Calculated properties

With SCAN+rVV10, we obtain for Ir_{Co} (site 1 of 2) in monoclinic LaYCo₂ (space group C2, monoclinic) (1/14 substitution) (remark: doubtful: it includes the strain energy of another functional's geometry) a ΔE_sub of -1.78 eV. Calculations on Ir substituting for Co (site 2 of 2) in Co4NiSi10 (space group I4/mmm) (12.5% Ir) with DFT (LDA) yield a density of electronic states g(E) within roughly 0.4 eV on either side of the Fermi level of 0.282 states/eV per atom. With hybrid DFT (HSE06), we obtain for neutral v_{Cu} (4-fold site) in orthorhombic La₃Cu₄P₄ (space group Immm, orthorhombic) (33 atoms/cell) a density of electronic states g(E) within roughly 0.4 eV on either side of the Fermi level of 0.290 states/eV per atom. Calculations on N substituting for O (4-fold site) in perovskite YTiO3 (space group Pnma) (1 in 24) with hybrid DFT (HSE06) yield a calculated widest DOS gap near the Fermi level EF of 2.272 eV, a calculated gap between the highest occupied and lowest unoccupied levels of 1.342 eV, a total spin magnetic moment of the cell of 7 Bohr magnetons and a maximum site-projected spin moment of 0.734 Bohr magnetons. Experiment gives undoped YTiO3 (Pnma) a band gap of 1.0 eV (Mott gap, approximate). With DFT (r2SCAN), we obtain for the (100) surface of orthorhombic SrMg₄Ga₂ (space group Cmmm, orthorhombic) (11.3 Å thick) a density of electronic states g(E) within roughly 0.2 eV on either side of the Fermi level of 0.509 states/eV per atom. Calculations on the (101̄0) surface of trigonal Pb₃Sn₃S₂Se₄ (space group P3̄m1, trigonal) (10.9 Å thick) with hybrid DFT (HSE06) yield a calculated electronic band gap of 0.86 eV. Calculations on monoclinic Hf₃CoGa₃ (space group C2/m, monoclinic) with PET-OMat-S (machine-learned potential) (remark: without LO-TO splitting) yield a highest Γ-point phonon frequency of 267 cm⁻¹. With DFT-PBEsol, we obtain for tetragonal Rb₂CdF₂Cl₂ (space group I4/mmm, tetragonal) a θD from elastic constants of 205.2 K. Calculations on the (010) surface of monoclinic LuH₂O₂Cl (space group P2₁/m, monoclinic) (5.2 Å thick) with SCAN+rVV10 (remark: doubtful: it includes the strain energy of another functional's geometry) yield a specific surface energy of 0.80 J/m^2. Calculations on Ge_{In} in chalcopyrite silver indium telluride (25% Ge-doped) with DFT-PBEsol yield a calculated gap between the highest occupied and lowest unoccupied levels of 0.000 eV. Calculations on Ag substituting for Hg (site 5 of 5) in Hg5SeTe4 (space group Cm) (1 in 15) with DFT (r2SCAN) yield a lattice parameter along the a axis of 7.941 Å, a unit-cell edge length b of 4.584 Å, a cell length c of 18.84 Å, a ⟨d⟩ from the doped site to its 4 NNs of 2.750 Å and a relative variation of the volume per atom of -1.158 %. Calculations on neutral Sn_{Au} in triclinic AuCuNi₃Sn₂ (space group P1, triclinic) (35-site supercell, all Δμ = 0 relative to the elemental phases) with DFT-PBEsol yield a formation energy of -0.45 eV. Calculations on the (110) surface of tetragonal HfTaMn₂ (space group P4/mmm, tetragonal) (4.3 Å thick) with BEEF-vdW yield a work function Φ of 4.34 eV. Calculations on the (112̄0) surface of rhombohedral Fe₃CoNi₃ (space group R3m, rhombohedral) (4.9 Å thick) with MACE-MPA-0 (machine-learned potential) yield a specific surface energy of 2.34 J/m^2. With mBEEF, we obtain for a thin (100)-oriented layer of HfTa₂Al₂ (≈11-Å-thick layer with the outermost Al substituted by In, indices in the ordered crystal's lattice basis) a work function Φ of 4.36 eV. Calculations on the (100) surface of orthorhombic Rb₂CuTaS₄ (space group Fddd, orthorhombic) (6.9 Å thick) with DFT-PBEsol yield a work function Φ of 3.79 eV. With rVV10, we obtain for a sheet of SrCdAsI (space group R-3m) (1 layer) a cleavage energy of 0.24 J/m^2. With rev-vdW-DF2, we obtain for the (100) surface of orthorhombic MgZn₂S₂Te (space group Imm2, orthorhombic) (10.0 Å thick) an EA of 3.76 eV. With AM05, we obtain for Sn6CGe5 (space group P1) a density of electronic states g(E) within roughly 0.4 eV on either side of the Fermi level of 0.195 states/eV per atom. Calculations on U2PN2 (space group P-3m1) with DFT (LDA) yield a magnetic moment of 0.19 μB/atom. With DFT (r2SCAN), we obtain for neutral v_{Ca} in monoclinic Ca₂Cr₃O₈ (space group C2/m, monoclinic) (26 atoms/cell) a spin polarization near the Fermi level of 100 %, a total spin magnetic moment of the cell of 10 Bohr magnetons and a maximum site-projected spin moment of 1.867 Bohr magnetons. With MACE-MPA-0 (machine-learned potential), we obtain for ZrTi2Pt9 (space group P-3m1) a polycrystalline shear modulus in the Voigt-Reuss-Hill approximation of 103.8 GPa, a polycrystalline Young's modulus (Hill) of 272.9 GPa, a highest phonon frequency at q = 0 for the cell used in the calculation of 221.2 cm⁻¹, an energy of mixing ΔE_mix (reference states: TiPt₃ and ZrPt₃, both in space group Pm3̄m) of 11.77 meV atom⁻¹, a Hill-averaged Poisson ratio of 0.314 and a longitudinal sound speed in the polycrystalline material of 4.739 km/s. With hybrid DFT (HSE06), we obtain for neutral Teᵢ in monoclinic CuHgInTe₃ (space group Cm, monoclinic) (36 atoms/cell) a calculated widest DOS gap near the Fermi level EF of 0.597 eV and a calculated gap between the highest occupied and lowest unoccupied levels of 0.597 eV. Calculations on Zn_{Cu} in hexagonal Zr₃PdCu₂Al₃ (space group P6̄2m, hexagonal) (1/12 substitution) with DFT (r2SCAN) yield a lattice parameter along the a axis of 6.586 Å, a cell length c of 4.059 Å, a ⟨d⟩ from the doped site to its 9 NNs of 2.756 Å and a relative variation of the volume per atom of 0.244 %.